Calculated properties

| compound | symmetry | case | functional | remark | result |
|---|---|---|---|---|---|
| Si2Se | Cmcm | sheet, 1 layer | rVV10 | - | E_vac − E_CBM 4.7 eV |
| tetragonal AuIn₄Pd (101) surface | P4/mmm | film thickness 7.4 Å | HSE | doubtful: it includes the strain energy of another functional's geometry | γ_surf 0.7 J/m² |